DFT results

C4H12Si in Pnma; r2SCAN+rVV10; electron occupation of the 3p subshell per silicon atom 1.9; electron occupation of the 2p subshell per carbon atom 3.7; occupied C 2p band center relative to the valence band maximum -2.35 eV; electron occupation of the 1s subshell per hydrogen atom 0.8; occupied H 1s band center relative to the valence band maximum -4.85 eV
GeSi2O6 in C2/c; r²SCAN; electron occupation of the 2p subshell per oxygen atom 5.1; occupied O 2p band center relative to the valence band maximum -2.52 eV
alpha-quartz GeO2; r²SCAN; electron occupation of the 4s subshell per germanium atom 0.5; occupied Ge 4s band center relative to the valence band maximum -7.15 eV; electron occupation of the 4p subshell per germanium atom 0.9; occupied Ge 4p band center relative to the valence band maximum -3.71 eV; electron occupation of the 2p subshell per oxygen atom 5.0; occupied O 2p band center relative to the valence band maximum -1.90 eV
ThTiSi3 in P6_3/mmc, #194; r²SCAN; electron occupation of the 6d subshell per thorium atom 2.8; occupied Th 6d band centre relative to E_F -3.75 eV; electron occupation of the 5f subshell per thorium atom 0.7; occupied Th 5f band centre relative to E_F -1.67 eV; electron occupation of the 3d subshell per titanium atom 3.1; occupied Ti 3d band centre relative to E_F -1.90 eV
Mg3Cu5 in Cmmm, #65; r²SCAN; electron occupation of the 3d subshell per copper atom 9.8; occupied Cu 3d band centre relative to E_F -3.15 eV
U2Am3O10 in C2/m, #12; r2SCAN+U; electron occupation of the 6d subshell per uranium atom 1.5; occupied U 6d band centre relative to E_F -5.16 eV; electron occupation of the 5f subshell per uranium atom 2.5; occupied U 5f band centre relative to E_F -2.49 eV; electron occupation of the 6d subshell per americium atom 1.2; occupied Am 6d band centre relative to E_F -4.65 eV
La2AgCuO2S2 in P-4m2, #115; r²SCAN; electron occupation of the 3d subshell per copper atom 9.8; occupied Cu 3d band center relative to the valence band maximum -1.48 eV; electron occupation of the 2p subshell per oxygen atom 4.7; occupied O 2p band center relative to the valence band maximum -3.08 eV; electron occupation of the 3p subshell per sulfur atom 4.9; occupied S 3p band center relative to the valence band maximum -3.10 eV
YSc2PdO in P4/mmm, #123; r²SCAN; electron occupation of the 2p subshell per oxygen atom 4.9; occupied O 2p band centre relative to E_F -6.97 eV
C10H13ClN6O3 in P-1, #2; r2SCAN+rVV10; electron occupation of the 2p subshell per carbon atom 2.3; occupied C 2p band center relative to the valence band maximum -6.42 eV; electron occupation of the 1s subshell per hydrogen atom 0.6; occupied H 1s band center relative to the valence band maximum -7.20 eV; electron occupation of the 2p subshell per oxygen atom 4.3; occupied O 2p band center relative to the valence band maximum -5.19 eV
KLiPbCl6 in P312; r2SCAN+rVV10; electron occupation of the 3p subshell per potassium atom 6.0; occupied K 3p band center relative to the valence band maximum -10.83 eV; electron occupation of the 6s subshell per lead atom 1.3; occupied Pb 6s band center relative to the valence band maximum -7.40 eV; electron occupation of the 6p subshell per lead atom 1.6; electron occupation of the 3p subshell per chlorine atom 5.5
CePt2GeSi in P4/nmm, #129; r²SCAN; electron occupation of the 5d subshell per cerium atom 2.2; occupied Ce 5d band centre relative to E_F -2.97 eV; electron occupation of the 4f subshell per cerium atom 1.2; occupied Ce 4f band centre relative to E_F -0.51 eV; electron occupation of the 5d subshell per platinum atom 8.9; occupied Pt 5d band centre relative to E_F -4.18 eV
Cs2RbVF6 in R-3m, #166; r2SCAN+U; electron occupation of the 2p subshell per fluorine atom 5.7; occupied F 2p band center relative to the valence band maximum -4.49 eV